DFT results

[optB88-vdW] Mo₃S₂Se₂Te₂ [P3m1] (remark: doubtful: it includes the strain energy of another functional's geometry): formation energy = -0.6 eV per atom
[DFT (r2SCAN)] K₂RbAsF₆ [Fm3̄m]: formation energy = -2.6 eV per atom
[DFT (LDA)] Ag₈Ge [I4/mmm]: formation energy = 0.0 eV per atom
[hybrid DFT (HSE06)] Cu4Ba2SrCaBi4 [C2/m]: formation energy = -0.7 eV per atom